Relaxed structures from a DFT study of Ti(N(CH3)2)Cl adsorbed on Si/Ti-terminated Ti5Si3(0001)

They can include metastable forms and reference structures, such as a clean host or a free molecule. Learned potentials proposed many of the starting structures, and made any amorphous part.

A slab (C2ClH6NSi36Ti55, net moment 3.3 μB), relaxed in rev-vdW-DF2 with the first 48 atoms held:
101
Lattice="12.894 0 0 -6.447 11.1665 0 0 0 25" pbc="T T F"
Si 6.447 0.807 6
Si 2.525 1.458 6
Si 10.369 1.458 6
Ti 0 1.858 6
Ti 4.838 2.793 6
Ti 8.056 2.793 6
Si 0 4.529 6
Si 3.922 5.18 6
Si 8.972 5.18 6
Ti 6.447 5.58 6
Ti -1.609 6.515 6
Ti 1.609 6.515 6
Si 6.447 8.251 6
Si -2.525 8.902 6
Si 2.525 8.902 6
Ti 0 9.303 6
Ti -4.838 10.237 6
Ti 4.838 10.237 6
Ti 4.298 0 7.276
Ti 8.596 0 7.276
Ti -2.149 3.722 7.276
Ti 2.149 3.722 7.276
Ti -4.298 7.444 7.276
Ti 4.298 7.444 7.276
Ti 1.609 0.929 8.552
Ti 11.285 0.929 8.552
Ti 6.447 1.864 8.552
Si 3.922 2.264 8.552
Si 8.972 2.264 8.552
Si 0 2.915 8.552
Ti 4.838 4.651 8.552
Ti 8.056 4.651 8.552
Ti 0 5.586 8.552
Si -2.525 5.987 8.552
Si 2.525 5.987 8.552
Si 6.447 6.637 8.552
Ti -1.609 8.373 8.552
Ti 1.609 8.373 8.552
Ti 6.447 9.308 8.552
Si -3.922 9.709 8.552
Si 3.922 9.709 8.552
Si 0 10.36 8.552
Ti 4.298 0 9.829
Ti 8.596 0 9.829
Ti -2.149 3.722 9.829
Ti 2.149 3.722 9.829
Ti -4.298 7.444 9.829
Ti 4.298 7.444 9.829
Ti -0.002 9.25 11.044
Si 2.553 1.479 11.089
Si 10.347 1.488 11.082
Ti 0.003 1.829 11.075
Ti 4.86 2.82 11.077
Ti 8.024 2.806 11.083
Si 0 4.49 11.091
Si 3.892 5.206 11.095
Si 8.998 5.193 11.088
Ti 6.448 5.561 11.07
Ti -1.589 6.52 11.071
Ti 1.573 6.515 11.074
Si 6.45 8.225 11.095
Si -2.557 8.911 11.079
Si 2.552 8.888 11.128
Ti -4.862 10.257 11.089
Ti 4.867 10.259 11.082
Si 6.432 0.769 11.183
Ti 2.176 11.138 12.399
Ti -2.135 3.729 12.531
Ti 2.156 3.732 12.539
Ti -4.293 7.444 12.541
Ti 4.313 7.46 12.544
Ti -2.209 11.156 12.523
Ti 8.025 4.621 13.436
Ti -1.592 8.33 13.43
Ti 1.616 0.922 13.47
Ti 11.304 0.936 13.462
Ti 4.839 4.648 13.463
Ti 0.001 5.596 13.46
Ti 6.456 9.295 13.476
Si -0.013 10.331 13.483
Si 9.018 2.227 13.624
Si 3.942 2.266 13.656
Si 0.012 2.891 13.666
Si -2.511 5.986 13.669
Si 2.507 6.01 13.66
Si 6.455 6.598 13.675
Ti 1.647 8.417 13.684
Si -3.951 9.71 13.707
Si 3.983 9.759 13.663
Ti 6.474 1.81 13.755
Ti 8.366 0.009 14.997
H 6.561 3.307 15.149
N 6.873 1.243 15.807
C 6.868 2.657 16.093
Cl 1.952 9.027 16.103
H -0.621 10.627 16.292
H 7.851 3.061 16.378
H 4.849 0.937 16.459
C 5.857 0.513 16.604
H 6.098 2.937 16.828
H 6.119 0.553 17.675

A slab (C2ClH6NSi36Ti55, net moment 2.3 μB), relaxed in rev-vdW-DF2 with the first 48 atoms held:
101
Lattice="12.894 0 0 -6.447 11.1665 0 0 0 25" pbc="T T F"
Si 6.447 0.807 6
Si 2.525 1.458 6
Si 10.369 1.458 6
Ti 0 1.858 6
Ti 4.838 2.793 6
Ti 8.056 2.793 6
Si 0 4.529 6
Si 3.922 5.18 6
Si 8.972 5.18 6
Ti 6.447 5.58 6
Ti -1.609 6.515 6
Ti 1.609 6.515 6
Si 6.447 8.251 6
Si -2.525 8.902 6
Si 2.525 8.902 6
Ti 0 9.303 6
Ti -4.838 10.237 6
Ti 4.838 10.237 6
Ti 4.298 0 7.276
Ti 8.596 0 7.276
Ti -2.149 3.722 7.276
Ti 2.149 3.722 7.276
Ti -4.298 7.444 7.276
Ti 4.298 7.444 7.276
Ti 1.609 0.929 8.552
Ti 11.285 0.929 8.552
Ti 6.447 1.864 8.552
Si 3.922 2.264 8.552
Si 8.972 2.264 8.552
Si 0 2.915 8.552
Ti 4.838 4.651 8.552
Ti 8.056 4.651 8.552
Ti 0 5.586 8.552
Si -2.525 5.987 8.552
Si 2.525 5.987 8.552
Si 6.447 6.637 8.552
Ti -1.609 8.373 8.552
Ti 1.609 8.373 8.552
Ti 6.447 9.308 8.552
Si -3.922 9.709 8.552
Si 3.922 9.709 8.552
Si 0 10.36 8.552
Ti 4.298 0 9.829
Ti 8.596 0 9.829
Ti -2.149 3.722 9.829
Ti 2.149 3.722 9.829
Ti -4.298 7.444 9.829
Ti 4.298 7.444 9.829
Ti 0.002 1.803 11.042
Si 6.444 0.779 11.096
Si 10.342 1.447 11.13
Si 2.555 1.467 11.079
Ti 4.86 2.81 11.089
Ti 8.027 2.813 11.084
Si 3.896 5.2 11.087
Si 8.993 5.208 11.077
Ti 6.446 5.55 11.077
Ti -1.576 6.528 11.082
Ti 1.586 6.54 11.081
Si 6.447 8.211 11.095
Si -2.552 8.916 11.09
Si 2.556 8.926 11.1
Ti 0 9.282 11.069
Ti -4.858 10.243 11.069
Ti 4.872 10.237 11.073
Si 0.013 4.488 11.176
Ti 10.714 3.702 12.41
Ti 4.29 0.006 12.54
Ti 8.584 0.016 12.542
Ti 2.206 3.72 12.522
Ti 4.292 7.445 12.539
Ti 8.588 7.441 12.534
Ti 1.591 0.88 13.429
Ti -1.563 8.347 13.432
Ti 6.434 1.858 13.473
Si 0.004 2.878 13.474
Ti 4.819 4.651 13.475
Ti 8.052 4.662 13.464
Ti 1.585 8.364 13.46
Ti 6.446 9.322 13.463
Si -2.536 5.968 13.635
Ti 11.249 0.953 13.678
Si 3.948 2.27 13.706
Si 8.911 2.313 13.662
Si 2.494 6.002 13.681
Si 6.437 6.609 13.667
Si -3.934 9.704 13.662
Si 3.934 9.722 13.655
Si -0.008 10.329 13.671
Ti -0.013 5.509 13.765
Ti -1.908 3.676 15.014
N -0.425 4.962 15.804
H 1.153 3.519 15.889
Cl 10.973 1.539 16.105
H -1.843 6.482 16.302
C 0.677 4.274 16.525
C -0.947 6.003 16.719
H 1.449 5.004 16.826
H -0.188 6.788 16.894
H 0.297 3.782 17.44
H -1.201 5.566 17.704

A slab (C2ClH6NSi36Ti55, net moment 4 μB), relaxed in rev-vdW-DF2 with the first 48 atoms held:
101
Lattice="12.894 0 0 -6.447 11.1665 0 0 0 25" pbc="T T F"
Si 6.447 0.807 6
Si 2.525 1.458 6
Si 10.369 1.458 6
Ti 0 1.858 6
Ti 4.838 2.793 6
Ti 8.056 2.793 6
Si 0 4.529 6
Si 3.922 5.18 6
Si 8.972 5.18 6
Ti 6.447 5.58 6
Ti -1.609 6.515 6
Ti 1.609 6.515 6
Si 6.447 8.251 6
Si -2.525 8.902 6
Si 2.525 8.902 6
Ti 0 9.303 6
Ti -4.838 10.237 6
Ti 4.838 10.237 6
Ti 4.298 0 7.276
Ti 8.596 0 7.276
Ti -2.149 3.722 7.276
Ti 2.149 3.722 7.276
Ti -4.298 7.444 7.276
Ti 4.298 7.444 7.276
Ti 1.609 0.929 8.552
Ti 11.285 0.929 8.552
Ti 6.447 1.864 8.552
Si 3.922 2.264 8.552
Si 8.972 2.264 8.552
Si 0 2.915 8.552
Ti 4.838 4.651 8.552
Ti 8.056 4.651 8.552
Ti 0 5.586 8.552
Si -2.525 5.987 8.552
Si 2.525 5.987 8.552
Si 6.447 6.637 8.552
Ti -1.609 8.373 8.552
Ti 1.609 8.373 8.552
Ti 6.447 9.308 8.552
Si -3.922 9.709 8.552
Si 3.922 9.709 8.552
Si 0 10.36 8.552
Ti 4.298 0 9.829
Ti 8.596 0 9.829
Ti -2.149 3.722 9.829
Ti 2.149 3.722 9.829
Ti -4.298 7.444 9.829
Ti 4.298 7.444 9.829
Ti -0.003 9.248 11.042
Si 2.55 1.477 11.085
Si 10.347 1.487 11.076
Ti 0.001 1.827 11.078
Ti 4.861 2.817 11.083
Ti 8.023 2.805 11.081
Si -0.001 4.488 11.095
Si 3.891 5.204 11.099
Si 8.998 5.193 11.089
Ti 6.447 5.56 11.07
Ti -1.589 6.521 11.072
Ti 1.575 6.514 11.073
Si 6.45 8.223 11.095
Si -2.556 8.912 11.079
Si 2.551 8.891 11.13
Ti -4.861 10.255 11.088
Ti 4.866 10.257 11.085
Si 6.434 0.766 11.177
Ti 2.181 11.146 12.411
Ti 4.242 0.001 12.522
Ti -2.142 3.72 12.535
Ti 2.157 3.721 12.54
Ti -4.291 7.448 12.54
Ti 4.312 7.461 12.542
Ti 8.01 4.624 13.432
Ti -1.597 8.328 13.429
Ti 1.631 0.929 13.473
Ti 11.285 0.942 13.464
Ti 4.862 4.642 13.46
Ti 0.002 5.594 13.463
Ti 6.46 9.298 13.473
Si -0.004 10.321 13.475
Si 8.982 2.247 13.637
Si 3.955 2.281 13.686
Si 0.01 2.885 13.667
Si -2.51 5.982 13.666
Si 2.513 5.998 13.654
Si 6.455 6.605 13.673
Ti 1.647 8.397 13.679
Si -3.948 9.714 13.702
Si 3.985 9.758 13.664
Ti 6.461 1.784 13.769
Ti 1.911 11.117 15.015
N 6.874 1.232 15.807
H -1.165 10.971 15.884
Cl 1.917 8.979 16.106
H 8.313 2.73 16.314
C 5.767 0.551 16.524
C 7.409 2.262 16.726
H 5.002 1.286 16.832
H 6.661 3.058 16.904
H 6.144 0.048 17.435
H 7.654 1.816 17.71

A slab (C2ClH6NSi36Ti55, net moment 2.5 μB), relaxed in rev-vdW-DF2 with the first 48 atoms held:
101
Lattice="12.894 0 0 -6.447 11.1665 0 0 0 25" pbc="T T F"
Si 6.447 0.807 6
Si 2.525 1.458 6
Si 10.369 1.458 6
Ti 0 1.858 6
Ti 4.838 2.793 6
Ti 8.056 2.793 6
Si 0 4.529 6
Si 3.922 5.18 6
Si 8.972 5.18 6
Ti 6.447 5.58 6
Ti -1.609 6.515 6
Ti 1.609 6.515 6
Si 6.447 8.251 6
Si -2.525 8.902 6
Si 2.525 8.902 6
Ti 0 9.303 6
Ti -4.838 10.237 6
Ti 4.838 10.237 6
Ti 4.298 0 7.276
Ti 8.596 0 7.276
Ti -2.149 3.722 7.276
Ti 2.149 3.722 7.276
Ti -4.298 7.444 7.276
Ti 4.298 7.444 7.276
Ti 1.609 0.929 8.552
Ti 11.285 0.929 8.552
Ti 6.447 1.864 8.552
Si 3.922 2.264 8.552
Si 8.972 2.264 8.552
Si 0 2.915 8.552
Ti 4.838 4.651 8.552
Ti 8.056 4.651 8.552
Ti 0 5.586 8.552
Si -2.525 5.987 8.552
Si 2.525 5.987 8.552
Si 6.447 6.637 8.552
Ti -1.609 8.373 8.552
Ti 1.609 8.373 8.552
Ti 6.447 9.308 8.552
Si -3.922 9.709 8.552
Si 3.922 9.709 8.552
Si 0 10.36 8.552
Ti 4.298 0 9.829
Ti 8.596 0 9.829
Ti -2.149 3.722 9.829
Ti 2.149 3.722 9.829
Ti -4.298 7.444 9.829
Ti 4.298 7.444 9.829
Ti 4.887 2.819 11.036
Si 6.455 0.777 11.078
Si 10.344 1.475 11.089
Ti 0.009 1.822 11.086
Ti 8.042 2.809 11.07
Si -0.015 4.497 11.074
Si 3.919 5.209 11.138
Si 9.008 5.2 11.096
Ti 6.466 5.553 11.075
Ti -1.584 6.535 11.079
Ti 1.581 6.529 11.085
Si 6.442 8.215 11.099
Si -2.557 8.918 11.088
Si 2.547 8.918 11.096
Ti -0.004 9.275 11.091
Ti -4.872 10.249 11.079
Ti 4.854 10.248 11.069
Si 2.567 1.467 11.174
Ti 2.146 3.751 12.405
Ti 8.586 0.003 12.54
Ti -2.147 3.731 12.536
Ti -4.302 7.453 12.539
Ti 4.285 7.451 12.542
Ti -2.116 11.131 12.524
Ti 11.331 0.901 13.431
Ti 6.484 1.898 13.432
Si 3.969 2.292 13.471
Ti 8.047 4.649 13.465
Ti -0.012 5.589 13.459
Ti -1.624 8.393 13.474
Ti 1.609 8.384 13.473
Ti 6.441 9.341 13.46
Si 0.008 2.926 13.64
Si 8.971 2.28 13.662
Ti 4.809 4.685 13.69
Si -2.506 6.01 13.666
Si 2.46 6.009 13.652
Si 6.447 6.626 13.661
Si -3.953 9.736 13.669
Si 3.943 9.732 13.672
Si 0.009 10.332 13.706
Ti 1.673 0.996 13.78
Ti 2.291 3.587 15.001
H 3.904 0.648 15.807
N 2.031 1.645 15.779
Cl 4.181 4.591 16.113
C 3.136 0.986 16.513
H 0.793 3.255 16.535
H 0.041 1.674 16.595
C 1.025 2.155 16.711
H 2.757 0.105 17.057
H 3.603 1.678 17.238
H 1.363 2.081 17.756

A slab (C2ClH6NSi36Ti55, net moment 2.3 μB), relaxed in rev-vdW-DF2 with the first 48 atoms held:
101
Lattice="12.894 0 0 -6.447 11.1665 0 0 0 25" pbc="T T F"
Si 6.447 0.807 6
Si 2.525 1.458 6
Si 10.369 1.458 6
Ti 0 1.858 6
Ti 4.838 2.793 6
Ti 8.056 2.793 6
Si 0 4.529 6
Si 3.922 5.18 6
Si 8.972 5.18 6
Ti 6.447 5.58 6
Ti -1.609 6.515 6
Ti 1.609 6.515 6
Si 6.447 8.251 6
Si -2.525 8.902 6
Si 2.525 8.902 6
Ti 0 9.303 6
Ti -4.838 10.237 6
Ti 4.838 10.237 6
Ti 4.298 0 7.276
Ti 8.596 0 7.276
Ti -2.149 3.722 7.276
Ti 2.149 3.722 7.276
Ti -4.298 7.444 7.276
Ti 4.298 7.444 7.276
Ti 1.609 0.929 8.552
Ti 11.285 0.929 8.552
Ti 6.447 1.864 8.552
Si 3.922 2.264 8.552
Si 8.972 2.264 8.552
Si 0 2.915 8.552
Ti 4.838 4.651 8.552
Ti 8.056 4.651 8.552
Ti 0 5.586 8.552
Si -2.525 5.987 8.552
Si 2.525 5.987 8.552
Si 6.447 6.637 8.552
Ti -1.609 8.373 8.552
Ti 1.609 8.373 8.552
Ti 6.447 9.308 8.552
Si -3.922 9.709 8.552
Si 3.922 9.709 8.552
Si 0 10.36 8.552
Ti 4.298 0 9.829
Ti 8.596 0 9.829
Ti -2.149 3.722 9.829
Ti 2.149 3.722 9.829
Ti -4.298 7.444 9.829
Ti 4.298 7.444 9.829
Ti -0.002 9.247 11.042
Si 2.55 1.478 11.086
Si 10.347 1.487 11.077
Ti 0.001 1.827 11.077
Ti 4.86 2.817 11.082
Ti 8.023 2.806 11.081
Si 0 4.489 11.096
Si 3.891 5.204 11.1
Si 8.999 5.193 11.09
Ti 6.447 5.559 11.069
Ti -1.589 6.521 11.07
Ti 1.575 6.514 11.072
Si 6.45 8.223 11.096
Si -2.556 8.912 11.081
Si 2.551 8.891 11.13
Ti -4.86 10.255 11.088
Ti 4.866 10.257 11.085
Si 6.434 0.766 11.177
Ti 2.181 11.145 12.409
Ti 4.242 0.001 12.522
Ti -2.141 3.72 12.534
Ti 2.157 3.721 12.54
Ti -4.29 7.449 12.54
Ti 4.311 7.462 12.542
Ti 8.01 4.624 13.432
Ti -1.591 8.325 13.43
Ti 1.628 0.929 13.474
Ti 11.29 0.941 13.464
Ti 4.864 4.642 13.46
Ti 0.002 5.6 13.463
Ti 6.461 9.303 13.473
Si -0.004 10.323 13.474
Si 8.984 2.246 13.634
Si 3.954 2.28 13.684
Si 0.01 2.887 13.667
Si -2.511 5.982 13.665
Si 2.514 5.999 13.652
Si 6.455 6.607 13.671
Ti 1.644 8.396 13.678
Si -3.946 9.714 13.702
Si 3.984 9.758 13.664
Ti 6.462 1.787 13.768
Ti 1.911 11.118 15.014
N 6.878 1.238 15.806
H -1.157 10.972 15.89
Cl 1.92 8.982 16.106
H 8.309 2.746 16.306
C 5.772 0.557 16.527
C 7.411 2.271 16.723
H 5.005 1.292 16.829
H 6.657 3.061 16.905
H 6.15 0.062 17.441
H 7.665 1.828 17.706
